DFT results

| compound | space group | system | method | remark | result |
|---|---|---|---|---|---|
| NbRu2Al | Fm-3m | - | BLYP | - | density of states within about 0.2 eV of the Fermi level 0.072 states/eV per atom |
| KRb3Li4Te4 (potassium rubidium lithium telluride) | I4mm, #107 | under biaxial strain of -1.5% in the (001) plane, other dimensions fixed | N12 | doubtful | hole mass (harmonic mean over directions) 0.784 m_e |